Simulation summary

Crystal  Space group  Case  Functional  Result
Cr2TiS6  C2/m, #12  -  hybrid DFT (HSE06)  magnetic moment per atom 0.50 μ_B/atom
Zr4N4AtI3  Pmm2, #25  -  SOGGA  calculated energy band gap 0.97 eV
Sr2OTe  P4/nmm, #129  at a pressure of 2 GPa  evGW0@r2SCAN  absorption edge at α = 10 μm⁻¹ 4.465 eV; reflectance at 589 nm 13.83 %; refractive index at 589 nm 2.184; 589 nm extinction coefficient 0.000; refractive index at 193 nm 2.401; 193 nm extinction coefficient 1.402
K2GeClBr5  I4mm, #107  -  DFT (r2SCAN)  atomic volume 30.5 Å³ per atom